- Ca3Pb4Se7 [R3]: r2SCAN+rVV10 electron mass in the lightest direction 0.34 mₑ, electron mass in the heaviest direction 0.40 mₑ, electrons' distance to the next band at their edge 0.81 eV, electrons' least distance to the next band, among the states near their edge 0.60 eV, distance from the electrons' edge to the other spin's 0.00 eV, hole mass in the lightest direction 0.48 mₑ